DFT results

When one impact of a neutral 5 eV O atom on rearranged amorphous Si<sub>3</sub>N<sub>4</sub> with NH<sub>2</sub> and NH groups (incident along the normal, aimed at a point 0.1 Å from the highest Si atom, on a line that passes 0.60 Å from H 0.7 Å above the top and 0.66 Å from N at the top, slab at 0 K, at the moment of the greatest force on the projectile) is calculated with r2SCAN molecular dynamics (remark: the total energy wasn't well conserved; one trajectory, not a mean; a learned potential made the glass), the E<sub>k</sub>(projectile) is 0.05 eV.